LiHSO4 (space group P1, No. 1) by r2SCAN+rVV10 => computed electronic band gap 6.44 eV
La2ZnSb4 (space group P-4m2, No. 115) by DFT-r2SCAN => computed electronic band gap 0.00 eV